Calculated properties

RPBE//rev-vdW-DF2 predicts that the reaction cod* + O* → cyclo[CCH2CH2CHCHCH2CH2CH]* + OH* on Ru(0001) (cod: 1,5-cyclooctadiene) (remark: not checked against measurements) has a reaction energy for separately adsorbed reactants and products of 0.33 eV.